{"compound": "bare amorphous InGaZnO4", "system": "surface Zn atom (bonded to 3 O, and to N of the adsorbate; 1.2 Å below the adsorbate-free surface's top heavy atom) beside reacted Ti(NMe2)4 (split into C6H18N3Ti (on O and Zn) and C2H6N (on Ga)), coverage 0.86 per nm²", "method": "HSE06 ΔSCF on r2SCAN+rVV10 geometries", "remark": "its lab check passed, but had no case like this; one small patch, and a learned potential made the glass; its calibration, in a metal, may not carry over; other products may be lower", "Zn 2p3/2 XPS binding energy referred to the vacuum level of the surface before adsorption and calibrated to a single measured peak [eV]": 1027.61}